surface-hydroxylated m-ZrO2(-111) (4.5 OH_br/nm²), F atom (bonded to C; accepting an H bond from O; one of 3 alike) of intact adsorbed hexafluorobutadiene, coverage 0.75 × 10¹⁴ cm⁻² / r²SCAN+rVV10 / interatomic distance between bonded F and C atoms: 1.39 angstrom / r(H···A) as hydrogen-bond acceptor from O–H: 2.11 angstrom / Δz above the uppermost heavy atom of the adsorbate-free surface: 1.0 angstrom
monoclinic Al7BN8 (Cm), Ir_Al, atomically ordered alloy, substitution at the 4b Wyckoff site, 4 neighbouring N atoms, average site–N distance 1.90 Å / DD-RSH-CAM / ZPL for capture of a valence-band hole (initial charge state -1): 3.23 eV / relaxation energy E_rel (hole capture, initial charge -1): 0.90 eV / average phonon energy for hole capture in charge state -1: 71 meV / classical barrier for nonradiative hole capture in charge state -1: 1.50 eV / photoluminescence peak energy for radiative recombination of a valence-band hole with the defect in charge state -1: 2.33 eV / luminescence band width at 300 K for capture of a hole by the defect with charge -1: 0.64 eV
water-induced Ga–P bond scission in aqueous Ga(OH)2(H2O)-PH2 (a molecular model of GaP), with 1 more explicit water, in pure H2O, by hydrolysis / ωB97M-V/SMD//B3LYP-D4 (remark: this method missed its lab check; includes the metal's uptake of water; the metal may hold too few waters) / electronic energy of the gallium–phosphorus bond cleavage transition state (TS2) referenced to the infinitely separated reactants: -26.6 kJ/mol
Ta on Hf's site near the interface of monoclinic HfO2(001) on amorphous SiO2, 1.0 Å into the monoclinic HfO2 layer from interface 2, 7-fold coordinated by O / r²SCAN (remark: one site in one model; shallow levels aren't counted) / stable charge state with the Fermi level at the VBM of monoclinic HfO2: 1 e / lowest-energy charge state with E_F at the CBM of monoclinic HfO2: 0.00 e